Calculated properties

Calculations on FePt₂Zr₅ (Pbam, orthorhombic) with r²SCAN yield an ε_2^inter(3 eV) of 17 and an ε_2^inter(5 eV) of 10.

With r²SCAN, we obtain for BGa₂Ni₆ (Fm3̄m, cubic) an ε_2^inter(0.5 eV) of 14, an ε_2^inter(0.75 eV) of 56, an ε_2^inter(1 eV) of 84, an ε_2^inter(1.25 eV) of 44, an ε_2^inter(1.5 eV) of 29 and an ε_2^inter(2 eV) of 15.

Calculations on AlBTa₄ (P4/mcc, tetragonal) with r²SCAN yield an ε_2^inter(0.5 eV) of 32, an ε_2^inter(0.75 eV) of 29, an ε_2^inter(1 eV) of 25, an ε_2^inter(1.25 eV) of 28, an ε_2^inter(1.5 eV) of 29 and an ε_2^inter(2 eV) of 27.

With r²SCAN, we obtain for In₂SbZr (P4mm, tetragonal) an ε_2^inter(0.5 eV) of 72, an ε_2^inter(0.75 eV) of 65, an ε_2^inter(1 eV) of 45, an ε_2^inter(1.25 eV) of 47, an ε_2^inter(1.5 eV) of 40 and an ε_2^inter(2 eV) of 28.